Simulation summary

crystal & symmetry & case & method & valence band maximum below the vacuum level [eV] \\
\hline
TbSeO3Cl & Pnma & (010) surface, 3.5 Å film & HISS & 8.52 \\
RbNaHgF6 & P312 & (11-20) surface, 8.8 Å film & PBEsol+D3(BJ) & 7.56 \\
Sn₃S₄Se₂ & - & neutral Se vacancy in a sheet, 27-atom supercell & PBEsol & 5.75 \\
monoclinic SrOsO₃(001) & C2/m, No. 12 & slab thickness = 4.1 Å & HSE06 & 4.33 \\